DFT results

formula & space group & case & method & remark & result \\
\hline
AsGa$_3$Te$_3$ & R3m & at 3 GPa & r2SCAN & - & volume 26.6 Å³/atom \\
GeHfN$_2$O & Cc & -1.5% biaxial strain in the (001) plane, other dimensions held & GW (G₀W₀@r2SCAN) & - & calculated smallest direct gap 5.017 eV \\
Co-Ag-Ni compound Co$_2$AgNi & P4/mmm & - & PBEsol & - & density 9.861 g/cm³; mean distance to the nearest neighbour 2.529 Å; lattice constant a 3.577 Å; lattice constant c 3.744 Å; mean distance from the Ag site to its 12 nearest neighbours 2.569 Å \\
CaGdSSe & P4mm & - & HISS & not the ground state & calculated band gap 0.00 eV \\